At the DFT (r2SCAN) level, Hf$_3$Nb deposited on a-SiO$_2$ (remark: a learned potential made the glass; the effective work function missed its lab check) shows a unrelaxed work of separation of 2.613 J/m².
At the DFT (r2SCAN) level, Ti$_3$W deposited on a-SiO$_2$ (remark: a learned potential made the glass; the effective work function missed its lab check) shows a unrelaxed work of separation of 2.825 J/m².
According to DFT (r2SCAN), IrZr deposited on a-SiO$_2$ (remark: a learned potential made the glass) has a unrelaxed work of separation of 1.849 J/m².
At the DFT (r2SCAN) level, TaW deposited on a-SiO$_2$ (remark: a learned potential made the glass) shows a unrelaxed work of separation of 2.052 J/m².
At the DFT (r2SCAN) level, Co3Ti on amorphous SiO2 (remark: a learned potential made the glass) shows a unrelaxed work of separation of 1.829 J/m².
According to DFT (r2SCAN), CoZr on amorphous SiO2 (remark: a learned potential made the glass) has a unrelaxed work of separation of 1.913 J/m².
According to r²SCAN+rVV10, monolayer α-In2Se3 (tetrahedral In down) on IrTe2 has a unrelaxed work of separation of 0.327 J/m², a spacing of 3.169 Å and a work function of the contact of 5.075 eV.
According to DFT (r2SCAN), WZr deposited on a-SiO$_2$ (remark: a learned potential made the glass; the effective work function missed its lab check) has a unrelaxed work of separation of 2.548 J/m².
At the DFT (r2SCAN) level, Ti$_3$La deposited on a-SiO$_2$ (remark: a learned potential made the glass; the effective work function missed its lab check) shows a unrelaxed work of separation of 2.044 J/m².
At the DFT (r2SCAN) level, Ta$_3$Ni deposited on a-SiO$_2$ (remark: a learned potential made the glass) shows a unrelaxed work of separation of 1.901 J/m².
At the DFT (r2SCAN) level, Lu$_3$Ti deposited on a-SiO$_2$ (remark: a learned potential made the glass; the effective work function missed its lab check) shows a unrelaxed work of separation of 3.100 J/m².
At the DFT (r2SCAN) level, Fe$_3$Lu deposited on a-SiO$_2$ (remark: a learned potential made the glass; the effective work function missed its lab check) shows a unrelaxed work of separation of 2.528 J/m².
At the DFT (r2SCAN) level, Hf3Al on amorphous SiO2 (remark: a learned potential made the glass; the effective work function missed its lab check) shows a unrelaxed work of separation of 2.510 J/m².
According to r²SCAN+rVV10, single-layer antimonene contacted by IrTe$_2$ has a unrelaxed work of separation of 0.416 J/m².
At the DFT (r2SCAN) level, HfMo on amorphous SiO2 (remark: a learned potential made the glass; the effective work function missed its lab check) shows a unrelaxed work of separation of 2.785 J/m².
According to DFT (r2SCAN), Be$_3$W deposited on a-SiO$_2$ (remark: a learned potential made the glass; the effective work function missed its lab check) has a unrelaxed work of separation of 1.901 J/m².